amorphous Al2O3 on amorphous InGaZn4O7, O atom (bonded to 1 Ga at 1.82 Å, 1 Zn at 1.87 Å and 1 In at 2.11 Å; 3.9 Å from the defect's centre; 4.3 Å into the amorphous InGaZn4O7 from the interface) at C on O's site with added H (charge -1; 1.6 Å into the amorphous InGaZn4O7 from the interface) in a stack | r2SCAN ΔSCF on HSE06 geometries (remark: atoms' shifts narrowly missed their lab check; one small model of the interface) | O 1s binding energy shift with respect to the same atom without the defect -0.26 eV
amorphous Al2O3 film on amorphous InGaZnO4, O atom (bonded to 1 Ga at 1.84 Å, 1 Zn at 1.98 Å and 1 In at 2.04 Å; 2.6 Å from the defect's centre; 6.4 Å into the amorphous InGaZnO4 from the other interface) at an O vacancy with added F (charge +1; 6.3 Å into the amorphous InGaZnO4 from the interface) in a stack | HSE06 ΔSCF (remark: atoms' shifts narrowly missed their lab check; one small model of the interface) | O 1s BE shift (reference: mean peak position inside the amorphous InGaZnO4, defect absent) 0.52 eV